When Al on Ti's site in anatase TiO2 in I41/amd (net spin 1 μB at charge 0 and 0 μB at charge -1) is calculated with r2SCAN (remark: the same atoms are lower as another defect; from an extrapolated curve; such barriers missed their lab check, and real ones can be far lower), the Marcus capture barrier (electron capture at charge 0) is 0.59 eV.